DFT results

initially adsorbate-free Si(111)-(2×2) with adatoms and rest atoms, bearing 0.7 adsorbed HCl per nm², reaction HCl(g) → HCl(surface, split or whole), surface unit cell of 1.53 nm²
functional: HSE06//r2SCAN+rVV10
remark: r2SCAN+rVV10 missed its lab check on metals; a rebuilt layer, which a real surface needn't reach
cumulative average reaction energy up to this coverage, starting from zero: -2.97 eV